Tc7C in P21, monoclinic
functional: r²SCAN
formation energy: 0.0 eV atom⁻¹